Calculated properties

| Compound | Space group | System | Method | Remark | Result |
|---|---|---|---|---|---|
| YRh2Si2 (yttrium rhodium silicide) | I4/mmm | Fuchs–Sondheimer p = 0, no grain-boundary scattering, averaged over orientations | r2SCAN + a Boltzmann size-effect model | not checked against measurements; its bulk resistivity comes from a calculation that missed its lab check | line resistivity at 295 K (5 nm CD, aspect ratio 1) 56.8 uOhm cm; line resistivity at 295 K (10 nm CD, aspect ratio 1) 38.9 uOhm cm; line resistivity at 295 K (20 nm CD, aspect ratio 1) 29.7 uOhm cm; line resistivity at 295 K (50 nm CD, aspect ratio 1) 24.2 uOhm cm |
| low quartz (SiO2) | - | interstitial potassium atom | r²SCAN | - | nearest-neighbour K–O distance, charge state +1 2.44 angstrom |
| gas-phase dissociative electron attachment e⁻ + HfCl2(NMe2) → HfCl(NMe2) + Cl⁻ | - | - | CCSD(T)//ωB97X-D3(BJ) | not checked against measurements; the spin-orbit correction may lower a closed shell slightly too much | thermochemical threshold at 0 K 1.56 eV |
| CH3NH(a) → CH3(a) + NH(a) on the ruthenium (0001) surface | - | - | harmonic transition-state theory on rev-vdW-DF2 | this method missed its lab check on barriers | log10 of the forward rate constant in s⁻¹ at 200 °C 0.3; log10 of the forward rate constant in s⁻¹ at 300 °C 2.6; log10 of the forward rate constant in s⁻¹ at 400 °C 4.2; common logarithm of the rate constant of the back reaction in s⁻¹ per site, at 300 °C and unit coverages -6.5 |
| Ir3Ta | Pm-3m | superlattice extrinsic stacking fault on (111), with a shift of 1/3[-1-12] on each of two neighbouring planes | LDA on r2SCAN geometries | the same calculation in r2SCAN missed its lab check | fault energy per unit area 41.7 mJ/m² |
| an isolated pair of neutral Cr and Ba atoms | - | lowest electronic state found, relative to the separate atoms | scalar-relativistic r2SCAN | not checked against measurements | interatomic potential energy U(r) at r = 0.7 Å 643.1 eV; interatomic potential energy U(r) at r = 0.8 Å 402.0 eV; interatomic potential energy U(r) at r = 0.9 Å 252.8 eV; interatomic potential energy U(r) at r = 1 Å 158.1 eV; interatomic potential energy U(r) at r = 1.1 Å 102.0 eV; interatomic potential energy U(r) at r = 1.2 Å 67.12 eV |
| (01-12) surface of InF3 | - | reaction In* + 3 F* + SiI4(g) → In vacancy + InF2I(g) + SiFI3(g) at a top In atom (originally bonded to 6 F), 1.17 nm² surface cell | rev-vdW-DF2//r2SCAN+rVV10 | r2SCAN+rVV10 missed its lab check on which materials etch | ΔE_rxn per atom removed (overall reaction) 2.78 eV |
| surface reaction NH3_ads + Br_ads → NH2_ads + HBr_ads on Si-terminated NbSi2(10-12) | - | - | r2SCAN+rVV10//rev-vdW-DF2 | not checked against measurements | reaction energy relative to isolated adsorbed species, without coadsorbate interactions 0.99 eV |
| RuAl(110) at a terrace Cl density of 4.0 per nm² | - | etch step *AlCl2 + *Cl → AlCl3(g) (the Al is an adatom, and takes Cl from the terrace), 1.00 nm² surface cell | r2SCAN+rVV10 | r2SCAN+rVV10's magnetism here may be an artefact | q_Bader(Cl, reacting atom) at the TS -0.68 e |
| ZnO (zinc oxide) | P63mc | γ-line for a rigid shift of 1/3[-12-10] on the (10-10) plane, glide-plane interlayer distance 1.83 Å, compressed 3% perpendicular to the slip plane, enthalpy at that constant normal stress | r²SCAN | not checked against measurements | unstable stacking fault energy γ_usf with relaxation only normal to the slip plane 1191 mJ/m²; fractional slip displacement at the energy maximum, relaxed only along the plane normal 0.5; τ_max (relaxed only along the normal) 12.61 GPa |
| polar orthorhombic (Pca21) Hf0.5Zr0.5O2 with Al on 3.12% of the cation sites, Y on 3.12% of the cation sites and compensating vacancies on 1.56% of the O sites | - | stress-free, one quasi-random Hf15Zr15AlYO63 cell, single domain, axis 1 the long one and 3 along the polarization as counted from fluorite | GGA-PBEsol | not checked against measurements | piezoelectric stress coefficient e33 -1.42 C/m²; piezoelectric stress coefficient e31 -1.56 C/m²; piezoelectric stress coefficient e32 -1.52 C/m²; piezoelectric stress coefficient e15 -0.19 C/m²; piezoelectric stress coefficient e24 0.79 C/m² |
| NiAl | Pm-3m | Br trapped at a vacancy of Ni, Br next to 8 Al and 6 Ni | r²SCAN | - | minimum Br-Al distance 2.63 angstrom; minimum Br-Ni distance 2.95 angstrom; Br–vacancy distance (vacancy on the nearest ideal Ni site) 0.00 angstrom |